Ti4Au3N2 [P63/mmc]
functional: r²SCAN
heat of formation: -1.1 eV/atom

CuPdVO$_6$ [P-42$_1$m, no. 113]
functional: r²SCAN
heat of formation: -1.2 eV/atom

Al2Te2S [Cc]
functional: r²SCAN+rVV10
heat of formation: -0.7 eV/atom

Na6Bi2O [C2/c]
functional: r²SCAN+rVV10
heat of formation: -0.7 eV/atom

Ti$_2$BN [I4$_1$/amd, no. 141]
functional: r²SCAN
heat of formation: -1.4 eV/atom

Sc$_7$V$_9$O$_{24}$ [P1, no. 1]
functional: r²SCAN+U
heat of formation: -3.1 eV/atom

MgZn3Te4 [P-43m]
functional: r²SCAN+rVV10
heat of formation: -0.6 eV/atom

YNb3O6 [P-62m]
functional: r²SCAN
heat of formation: -3.0 eV/atom

Bi$_{14}$Mg$_3$Ni$_5$As$_2$O$_{48}$ [P2, no. 3]
functional: r²SCAN+U
heat of formation: -1.2 eV/atom

Sn$_2$WO$_5$ [Cmcm, no. 63]
functional: PBEsol
heat of formation: -1.7 eV/atom

CaLa$_2$NiO$_6$ [P2$_1$/c, no. 14]
functional: r²SCAN
heat of formation: -2.8 eV/atom

Ba$_5$Sc$_2$NbO$_9$Br$_2$ [P4mm, no. 99]
functional: r²SCAN+rVV10
heat of formation: -3.2 eV/atom